DFT results

CsSrMn2Cl8 (P-3) / r²SCAN+U+rVV10 / electronic density of states at the Fermi level N(EF) 0.67 per eV per atom
La₄O₄Se₃ (Amm2) / r²SCAN / per-atom electron population of the occupied Se(4p) states 4.5 / occupied Se 4p band centre relative to the VBM -1.92 eV